Computed values

MoTa4 (space group R-3m, No. 166); r2SCAN; theoretical density: 15.57 g/cm³; average nearest-neighbour interatomic distance: 2.777 Å; unit-cell parameter a: 4.618 Å; c lattice constant: 14.20 Å; ⟨d⟩ from the Mo site to its 8 NNs: 2.799 Å
Nb5Ta2 (space group R-3m, No. 166); r2SCAN; theoretical density: 10.88 g/cm³; average nearest-neighbour interatomic distance: 2.828 Å; unit-cell parameter a: 4.684 Å; c lattice constant: 19.92 Å; ⟨d⟩ from the Ta site to its 8 NNs: 2.866 Å
InMgPt2 (space group P4/mmm, No. 123); r2SCAN; theoretical density: 13.32 g/cm³; average nearest-neighbour interatomic distance: 2.817 Å; unit-cell parameter a: 4.180 Å; c lattice constant: 3.778 Å; ⟨d⟩ from the Pt site to its 8 NNs: 2.817 Å
Hg6SeTe5 (space group Pmm2); r2SCAN; theoretical density: 7.711 g/cm³; average nearest-neighbour interatomic distance: 2.791 Å; unit-cell parameter a: 4.604 Å; b: 13.83 Å; c lattice constant: 6.494 Å; ⟨d⟩ from the Hg site to its 4 NNs: 2.819 Å